DFT results

[GGA-PBE] ordered Ta0.5Nb0.5N(11-20) surface (#187), 5.8-Å-thick slab: work function = 4.24 eV
[LDA] Hf3W3Mo2N8 (#6): density = 13.98 g/cm³, mean distance to the nearest neighbour = 2.166 Å, lattice constant a = 5.029 Å, lattice constant b = 5.666 Å, lattice constant c = 5.798 Å, β of the conventional cell = 90.03 °
[GGA-PBEsol] Be2Zn4S3Se3 (P1), Cl substituting for S (site 1 of 3), 1 in 9: lattice constant a = 3.761 Å, lattice constant b = 7.675 Å, lattice constant c = 8.396 Å, mean distance from the doped site to its 4 nearest neighbours = 2.456 Å, change in volume per atom = 1.012 %
[HSEsol] CsCl-type CsH(110) surface (#221), 10.9-Å-thick slab: ionization energy = 3.47 eV
[GGA-PBE] GeS (R3m), Sb substituting for S, under -3% of biaxial strain in the (0001) plane, 12.5% Sb: lattice constant a = 3.684 Å, mean distance from the doped site to its 3 nearest neighbours = 2.726 Å, change in volume per atom = 6.249 %
[GGA-PBE] ordered Mg0.6Zn0.4O (#166), neutral lithium at an interstitial site (Li_i), supercell size: 40 atoms, reference: pure elements (remark: doubtful: it includes the strain energy of another functional's geometry): defect formation energy = 2.88 eV
[GGA-PBEsol] InGaO3 (R-3), (0001) surface, 18.8 Å film: electron affinity = 4.52 eV
[PET-MAD-S 1.6 (machine-learned potential)] ZrCuSiP (#129): energy of formation = -0.79 eV/atom
[HSE06@PBE] ZrGeTe4(110) surface (#36), 11.5-Å-thick slab: computed smallest direct gap = 1.116 eV
[PET-MAD-S 1.6 (machine-learned potential)] Cd2HgSTe2 (Imm2): volume = 31.9 Å³/atom
[GGA-PBEsol] GeBi2Se2Te2(10-11) surface (#166), 7.1-Å-thick slab: mean distance to the nearest neighbour = 2.759 Å, distance between the film's outermost nuclei = 7.780 Å, shortest distance between two atoms = 2.498 Å
[RPBE] Mo4TeSeS6, 2D form (remark: doubtful): electron affinity = 3.64 eV
[rev-vdW-DF2] Cu3Sn (#194): density of states within about 0.4 eV of the Fermi level = 0.254 states/eV per atom
[PBE+D3(BJ)] α-PtO2 (#164), 2D form, 1 ML: cleavage energy = 0.46 J/m2
[GGA-PBE] hexagonal Laves phase HfAl2, substitutional zirconium on the hafnium site (Zr_Hf), substituted fraction x = 1/12: density of states within about 0.4 eV of the Fermi level = 0.345 states/eV per atom
[GGA-PBEsol] Si2GeO6 (#5): volume = 13.1 Å³/atom